Computed values

DD-PBE0 on HSE06 geometries run on alpha-quartz SiO2, O monovacancy (V_O), charge -1, spin 1/2, about C1 symmetry, nucleus: Si with 3 O at 1.67 to 1.70 Å and 1 Si at 2.43 Å, with the most spin (remark: a lower, rearranged state exists) finished: Voronoi atomic spin population ρ = 0.385 electrons
DD-PBE0 on HSE06 geometries run on diamond cubic Si in Fd-3m, interstitial B, charge 0, spin 1/2, about Cs symmetry, nucleus: Si with 4 Si at 2.32 to 2.38 Å, 4.58 Å from the atom with the most spin (remark: this charge is never the stable one) finished: Voronoi atomic spin population ρ = 0.035 electrons
r2SCAN on HSE06 geometries run on 4H-SiC in P63mc, P on Si's site next to interstitial H, 4H polytype, charge +1, spin 1/2, on the hexagonal site of Si, about C3v symmetry, nucleus: C with 4 Si at 1.87 to 1.90 Å, 3.55 Å from the atom with the most spin, mean of 3 alike (remark: this charge is never the stable one) finished: Voronoi atomic spin population ρ = 0.000 electrons
PBEsol on HSE06 geometries run on monoclinic HfO2 in P21/c, monoclinic, vacancy–Mg complex (V_O–Mg_Hf), charge +1, spin 1/2, on the O site with 3 Hf at a mean 2.08 Å, about C1 symmetry, nucleus: Hf with 7 O at 2.08 to 2.29 Å, 3.88 Å from the atom with the most spin (remark: this charge is never the stable one) finished: Voronoi atomic spin population ρ = -0.001 electrons